We ran r2SCAN+rVV10 on Sn2OF2 [C2/m, no. 12] (remark: without LO-TO splitting) and found that its ω_max(Γ) is 638 1/cm.

We ran r2SCAN meta-GGA on RhSrBa2O6 [Fm-3m, no. 225] (remark: has imaginary modes; without LO-TO splitting) and found that its ω_max(Γ) is 743 1/cm.

When V2FeAg2RbO8 [P-3, no. 147] is calculated with r2SCAN+U (remark: without LO-TO splitting), the ω_max(Γ) is 925 1/cm.

When Mn3NdBa4O12 [R-3m, no. 166] is calculated with r2SCAN+U (remark: without LO-TO splitting), the ω_max(Γ) is 771 1/cm.

When AgSrF5 [C2/c, no. 15] is calculated with r2SCAN meta-GGA (remark: without LO-TO splitting), the ω_max(Γ) is 523 1/cm.

We ran r2SCAN meta-GGA on ZrRuP [Pnma] (remark: without LO-TO splitting) and found that its ω_max(Γ) is 381 1/cm.

We ran r2SCAN+rVV10 on orthorhombic PbBr2 (remark: without LO-TO splitting) and found that its ω_max(Γ) is 150 1/cm.

We ran r2SCAN meta-GGA on Ba2TiSnO6 [Fm-3m] (remark: without LO-TO splitting) and found that its ω_max(Γ) is 755 1/cm.

When CsHSO4 [P21/c] is calculated with r2SCAN meta-GGA (remark: without LO-TO splitting), the ω_max(Γ) is 3013 1/cm.

We ran r2SCAN meta-GGA on CuZn2(PO4)2 [P-1] (remark: without LO-TO splitting) and found that its ω_max(Γ) is 1093 1/cm.

We ran r2SCAN meta-GGA on ZnPbP2O7 [P21/c, no. 14] (remark: without LO-TO splitting) and found that its ω_max(Γ) is 1152 1/cm.

When rhombohedral BiFeO3 [R3c] is calculated with PBEsol+U (remark: without LO-TO splitting), the ω_max(Γ) is 620 1/cm. In experiments on it, the highest zone-centre phonon is 598.84 cm⁻¹ (R3c, E mode, highest Raman-active mode).